DFT results

DFT (r2SCAN) run on Nb5TaC3N3 in P3m1 finished: energy of formation = -0.85 eV per atom
DFT (r2SCAN) run on Pt3Co7 in Amm2 (remark: doubtful: it includes the strain energy of another functional's geometry) finished: energy of formation = -0.07 eV per atom
r2SCAN+D4 run on MgCdSi2As4 in Aem2 (remark: doubtful: it includes the strain energy of another functional's geometry) finished: energy of formation = -0.26 eV per atom
HSE06+D3(BJ) run on SiH3BrClF in Pnma, orthorhombic (remark: doubtful: it includes the strain energy of another functional's geometry) finished: energy of formation = -0.61 eV per atom
DFT-PBEsol run on HfNi7 in P-6m2, hexagonal finished: energy of formation = -0.19 eV per atom
r2SCAN+SOC run on Mg2BeHg9S6Te6 in Cm, monoclinic (remark: doubtful: it includes the strain energy of another functional's geometry) finished: energy of formation = -0.40 eV per atom
DFT (LDA) run on Li2GeBr4 in I4/mmm, tetragonal (remark: doubtful: it includes the strain energy of another functional's geometry) finished: energy of formation = -1.16 eV per atom
r2SCAN+rVV10 run on In7P4As3 in R3m, rhombohedral, R3m site ordering, fraction of unlike pairs = 43% (remark: doubtful: it includes the strain energy of another functional's geometry) finished: energy of formation = -0.35 eV per atom
PBEsol+D3 run on C18H16Se2 in P21/c, monoclinic (remark: doubtful: it includes the strain energy of another functional's geometry) finished: energy of formation = -0.01 eV per atom
r2SCAN-L run on CsLi2Cl3 in P-4m2, tetragonal finished: energy of formation = -2.04 eV per atom
DFT (r2SCAN) run on GeSc2Te4 in R3m, rhombohedral (remark: doubtful: it includes the strain energy of another functional's geometry) finished: energy of formation = -0.99 eV per atom
BEEF-vdW run on La2RhPt3Ge4 in P-4m2 (remark: doubtful: it includes the strain energy of another functional's geometry) finished: energy of formation = -0.90 eV per atom
AM05 run on Sr3ZrTi2O9 in P-3m1, trigonal (remark: doubtful: it includes the strain energy of another functional's geometry) finished: energy of formation = -3.29 eV per atom
hybrid DFT (HSE06) run on W2Pt4Ni3 in C2/m, monoclinic (remark: doubtful: it includes the strain energy of another functional's geometry) finished: energy of formation = -0.25 eV per atom
DFT (r2SCAN) run on SnZn7S7Se in P3m1, trigonal finished: energy of formation = -0.85 eV per atom
PET-MAD-S 1.6 (machine-learned potential) run on PdAuCu3 in C2/c, monoclinic finished: energy of formation = -0.10 eV per atom
DFT (r2SCAN) run on ZrVMo2N4 in P-1, triclinic finished: energy of formation = -0.92 eV per atom
MACE-MPA-0 (machine-learned potential) run on YbMn2Ga2 in I4/mmm, tetragonal (remark: not the ground state) finished: energy of formation = -0.17 eV per atom
DFT (r2SCAN) run on NbIrCo2 in Amm2, orthorhombic finished: energy of formation = -0.22 eV per atom
rMS-RPBEl run on Ru2VO6 in P-421m, tetragonal (remark: doubtful: it includes the strain energy of another functional's geometry) finished: energy of formation = -1.29 eV per atom
DFT-PBEsol run on MgV2TaO6 in R3, rhombohedral finished: energy of formation = -2.48 eV per atom
hybrid DFT (HSE06) run on HfCrIr6 in P4/mmm (remark: doubtful: it includes the strain energy of another functional's geometry) finished: energy of formation = -0.50 eV per atom
rev-vdW-DF2 run on WOBr4 in I4, tetragonal finished: energy of formation = -1.16 eV per atom [lab value: formation enthalpy = -551.5 kJ/mol (single crystal)]
DFT (r2SCAN) run on Pb3Hg2SSe4 in R3m, rhombohedral finished: energy of formation = -0.42 eV per atom
DFT (LDA) run on Ba2Mg6Si2Ge in Imm2 (remark: doubtful: it includes the strain energy of another functional's geometry) finished: energy of formation = -0.32 eV per atom
optPBE-vdW run on HfZrSeO5 in Pm finished: energy of formation = -2.53 eV per atom
DFT-PBEsol run on CdHgZn8Se6Te4 in C2 finished: energy of formation = -0.49 eV per atom
DFT-PBEsol run on Sr2IrPtO6 in P-3m1 finished: energy of formation = -1.55 eV per atom
DFT (r2SCAN) run on NiSeS in P213 finished: energy of formation = -0.28 eV per atom
MS2 run on HfTi3MoC5 in R3m, rhombohedral (remark: doubtful: it includes the strain energy of another functional's geometry) finished: energy of formation = -0.71 eV per atom
DFT-PBEsol run on U2Fe2Sn in P4/mbm, tetragonal finished: energy of formation = -0.15 eV per atom
MACE-MPA-0 (machine-learned potential) run on In2SbAl2P5 in I-4m2, tetragonal finished: energy of formation = -0.25 eV per atom